DFT results

When oxygen vacancy near the a-HfO2/a-In3GaZn2O8 interface (2.8 Å into the amorphous In3GaZn2O8 from interface 2, at a site bonded to 3 In + 1 Zn) is calculated with r2SCAN meta-GGA (remark: one site in one model; one charge is only metastable; the glass itself may hold the carrier; a lower structure may be missing; the same calculation in HSE06 missed its lab check), the transition level above valence band of amorphous In3GaZn2O8 (+2/+1) is 1.37 eV and the transition level above valence band of amorphous In3GaZn2O8 (+2/0) is 1.35 eV.